Calculated properties

| Compound | Symmetry | Case | Method | Calculated direct gap E$_{g}$,dir [eV] | experimental value |
|---|---|---|---|---|---|
| rhombohedral AlBiO$_{3}$ | - | -3% biaxial strain in the (0001) plane, other dimensions held | PBEsol | 2.802 | - |
| SSeZn$_{2}$ | P$\bar{4}$m2 | -1% biaxial strain in the (001) plane | LDA | 1.612 | - |
| calcium titanate | P4mm | on the lattice of PbTiO3 | HSEsol | 4.446 | unstrained CaTiO3 (orthorhombic perovskite, Pnma): smallest direct gap 3.5 eV (Gamma-Gamma, approximate) |
| Pb8SSe7 | Amm2 | - | PBE | 0.327 | - |